## PbTiGeO5 in #15, at a pressure of 16 GPa
r2SCAN0 results
threshold energy for strong absorption (10 per micrometer): 4.576 eV
power reflection coefficient at 589 nm: 14.00 %
RI at 589 nm: 2.196
589 nm extinction coefficient: 0.000
RI at 193 nm: 2.742
193 nm extinction coefficient: 0.770

## C9H7P3 in #2, (001) in-plane biaxial strain of -1%
r2SCAN+D3(BJ) results
me*: 1.62 mₑ

## CaTiPb2O6 in P4mm, on the lattice of BaTiPb2O6
HSEsol results
calculated band gap: 1.3 eV

## AsSCl in #2
DFT (LDA) results
remark: doubtful: it includes the strain energy of another functional's geometry
E_f: -0.5 eV per atom

## MoNbS4 in Pmmn
rVV10 results
K0: 54 GPa

## PbSn2S3 in P-3m1, -1.5% uniaxial strain along [1-100]
DFT-r2SCAN results
volume: 25 Å3/atom

## MgNi2Al in #123
vdW-DF-cx results
E_f: -0.4 eV per atom

## Ag9Cu in #83
DFT-r2SCAN results
a: 6.438 Å
unit-cell edge length c: 4.042 Å
D_calc: 10.25 g/cm3
mean NN distance: 2.833 Å

## Rb2MgZn2S4 in #12
DFT-PBEsol results
E_f: -1.1 eV per atom

## C5H5N3O in #2
MS1 results
me*: 2.25 mₑ

## LuHOSe in #11
SevenNet-0 (machine-learned potential) results
Voigt–Reuss–Hill shear modulus: 29.04 GPa
Young's modulus (Voigt–Reuss–Hill average): 77.66 GPa
Poisson's ratio (Hill): 0.337
speed of sound (longitudinal, polycrystalline): 4.088 km/s
speed of sound (shear waves, polycrystal): 2.026 km/s
Debye temperature ΘD from the average sound velocity: 269.2 K

## Na6CdSn2 in #12, at a pressure of 4 GPa
PBEsol+SOC results
D(E) averaged from about 0.2 eV below to about 0.2 eV above EF: 0.167 states/eV per atom

## BaCdCu2P2 in #164
DFT-r2SCAN results
E_f: -0.5 eV per atom

## AgTlVF6 in #216, (111) in-plane biaxial strain of -1.5%
DFT-r2SCAN results
volume: 17 Å3/atom

## Mo4Co2NiPt in #25
DFT-HSE06 results
remark: doubtful: it includes the strain energy of another functional's geometry
E_f: 0.2 eV per atom

## Hf4FeIr3 in I4/mmm
SevenNet-0 (machine-learned potential) results
remark: without LO-TO splitting
highest Γ-point phonon frequency: 126 cm⁻¹

## CdMnSSe in #25, AFM stacking of FM (110) layers
DFT-r2SCAN results
remark: doubtful: it includes the strain energy of another functional's geometry
total energy relative to the ferromagnetically initialized calculation: -87.52 meV per Mn atom

## CdSnF6 in R-3
DFT (LDA) results
calculated band gap: 3.5 eV

## In3NP2 in #156, (0001) in-plane biaxial strain of -1.6%
DFT-HSE06 results
calculated band gap: 0.0 eV

## CdAg3 in #194
vdW-DF2 results
D(E) averaged from about 0.2 eV below to about 0.2 eV above EF: 0.288 states/eV per atom

## K3Ba6SbP2O3 in #12
DFT-PBEsol results
E_f: -1.5 eV per atom

## CdZn4O5 in #139, (001) in-plane biaxial strain of +1%
DFT-PBEsol results
calculated band gap: 0.0 eV

## Ir7Ni in #225, ε_[110] = +3%, uniaxial
OFR2 results
magnetic moment: 0.3 μB per atom

## Al4NP2Sb in #156
PET-OMat-S (machine-learned potential) results
volume: 20 Å3/atom

## KNbS3 in #38, ε_[001] = -3.6%, uniaxial
PET-OMAD-S (machine-learned potential) results
strain energy Es: 3.677 meV per atom
uniaxial stress σ (positive in tension): -1.393 GPa

## C10H8As3O6Ta in #5
r2SCAN+D3(BJ) results
calculated band gap: 1.8 eV

## Co2PtNiSi2 in #115
rSCAN results
E_f: -0.4 eV per atom

## C10H6S2 in P-1, at 1 GPa
GW (G0W0 from r2SCAN) results
calculated band gap: 4.3 eV

## Ni3Zn2PtCu9 in Cm
HISS results
calculated band gap: 0.0 eV

## Nb5C4N in #166
DFT (LDA) results
D(E) averaged from about 0.2 eV below to about 0.2 eV above EF: 0.396 states/eV per atom

## CaLaGaGe in #38
DFT-r2SCAN results
D_calc: 5.035 g/cm3
mean NN distance: 2.902 Å
a: 4.146 Å
unit-cell parameter b: 4.572 Å
unit-cell edge length c: 11.18 Å
mean distance between the germanium site and the 2 closest atoms: 2.633 Å

## Fe3Pt4Cu in #123
DFT-PBEsol results
E_f: -0.2 eV per atom